First-principles data

- isolated slab with 8 metal-atom layers built from bulk P42/nmc HfO2 in the (100) orientation, 3.6 × 3.6 × 5.2 Å cell setting, -3% equibiaxial strain, adsorbate-free: one-shot HSE06 on r2SCAN+rVV10 orbitals and geometries (remark: not checked against measurements) excess energy of the equally strained parent bulk over the zero-strain bulk monoclinic polymorph (P21/c) 226.7 meV per cation
- free-standing (011) slab of polar orthorhombic (Pca21) Hf0.5Zr0.5O2 with 8 cation layers, polar axis c, Hf and Zr in alternate planes, at -1.5% biaxial strain, bare, faces named by its polarization as cut: LDA on r2SCAN+rVV10 geometries (remark: not checked against measurements) excess energy of the equally strained parent bulk over the zero-strain bulk monoclinic polymorph (P21/c) 40.3 meV per cation
- a free-standing (100) film of 8 cation layers cut from tetragonal (P42/nmc) ZrO2, indexed on a 3.6 × 3.6 × 5.2 Å cell, at +3% biaxial strain, bare: HSE06 on r2SCAN+rVV10 geometries (remark: not checked against measurements) excess energy of the equally strained parent bulk over the zero-strain bulk monoclinic polymorph (P21/c) 146.7 meV per cation